{"formula": "trigonal BaCe₂Se₃", "sg": "P3̄m1", "xc": "optB86b-vdW", "magnetic moment [μB per atom]": 0.4}
{"formula": "orthorhombic BiS₃Sb", "sg": "Pmn2₁", "xc": "DSH", "theoretical band gap [eV]": 1.8}
{"formula": "trigonal BGaInP₃", "sg": "P3m1", "case": "-3% uniaxial strain along [0001]", "xc": "PET-OMat-S+D3(BJ) (machine-learned potential)", "volume [Å³ per atom]": 19}
{"formula": "LuAuO2", "sg": "P63/mmc", "case": "on the lattice of ScAuO2", "xc": "HSE06", "theoretical band gap [eV]": 3.0}